* nickel monotelluride (NiTe), sheet, 2L, θ = 180°, Te aligned over a deeper Te atom: rVV10 D(E) averaged from about 0.2 eV below to about 0.2 eV above EF 0.869 states/eV per atom, interlayer binding energy of the bilayer 0.696 J m⁻²
* tantalum(IV) selenide (TaSe₂), sheet, bilayer, 0° twist, Se atop Se: r²SCAN+D3(BJ) D(E) averaged from about 0.2 eV below to about 0.2 eV above EF 0.549 states/eV per atom, interlayer binding energy of the bilayer 0.311 J m⁻²
* InSb2Se, sheet: r²SCAN+D3(BJ) D(E) averaged from about 0.2 eV below to about 0.2 eV above EF 0.581 states/eV per atom
* Mn₂SSe₂, sheet, 2L, parallel, top-layer Se over bottom-layer S: r²SCAN+rVV10 D(E) averaged from about 0.2 eV below to about 0.2 eV above EF 0.253 states/eV per atom, near-EF spin polarization 99.98 %, max. atomic spin moment ms 4.021 μB, interlayer binding energy of the bilayer 0.355 J m⁻²
* TaS2, sheet: DFT (r2SCAN) D(E) averaged from about 0.2 eV below to about 0.2 eV above EF 0.767 states/eV per atom
* iron dichloride (FeCl₂), sheet, parallel-stacked bilayer with Cl directly above non-interfacial Cl: r²SCAN+rVV10 D(E) averaged from about 0.2 eV below to about 0.2 eV above EF 0.720 states/eV per atom, near-EF spin polarization -100 %, max. atomic spin moment ms 3.610 μB, interlayer binding energy of the bilayer 0.213 J m⁻²
* Ni₃GaTe₂, sheet, bilayer, 180° twist, Te on top of Te: r²SCAN+D3(BJ) D(E) averaged from about 0.2 eV below to about 0.2 eV above EF 0.589 states/eV per atom, interlayer binding energy of the bilayer 0.362 J m⁻²
* PbSnSe₂, sheet, bilayer, one layer rotated by 180°, Pb directly above Se: DFT (LDA) D(E) averaged from about 0.2 eV below to about 0.2 eV above EF 0.258 states/eV per atom
* Co₂AsTe₂, sheet, bilayer, 0° twist, Te atop Te: OFR2 D(E) averaged from about 0.2 eV below to about 0.2 eV above EF 0.517 states/eV per atom
* TaNbCSe₂, sheet, bilayer, one layer rotated by 180°, Se directly above C: r²SCAN+D3(BJ) D(E) averaged from about 0.2 eV below to about 0.2 eV above EF 0.224 states/eV per atom, interlayer binding energy of the bilayer 0.504 J m⁻²
* Ti2PSe2, sheet, two layers, parallel, Se over Se: DFT (r2SCAN) D(E) averaged from about 0.2 eV below to about 0.2 eV above EF 0.382 states/eV per atom
* Mn₂Ga₂Se₅, sheet, bilayer, 0° twist, Se atop Se: DFT (r2SCAN) D(E) averaged from about 0.2 eV below to about 0.2 eV above EF 0.054 states/eV per atom, max. atomic spin moment ms 4.525 μB